HSE06-D3(BJ)//r2SCAN+rVV10 with a ωB97M-V cluster correction run on α-cristobalite SiO2 cut along the (101) plane and hydroxylated to 4.9 Q³ Si–OH groups per nm², etch step (*O)3SiF + HF(g) → (*O)2SiF2 + *OH (HF breaking the Si-O back bond; biaxially strained by +2%), 1.70 nm² surface cell (remark: not checked against measurements) finished: adsorption energy E_ads before reaction (negative = exothermic) = -0.71 eV, reaction energy ΔEr (product relative to isolated reactants) = -0.07 eV